Calculated properties

compound & case & method & remark & stable charge with the Fermi level at the VBM of amorphous In3GaZn2O8 [e] & stable charge with the Fermi level at the CBM of amorphous In3GaZn2O8 [e] \\
\hline
Zn_Hf defect near the interface between amorphous HfO$_2$ and the amorphous In$_3$GaZn$_2$O$_8$ beneath it & 0.1 Å into the amorphous In3GaZn2O8 from interface 1, at a site bonded to 6 O & HISS & one site in one model; shallow levels aren't counted & 0.00 & -2 \\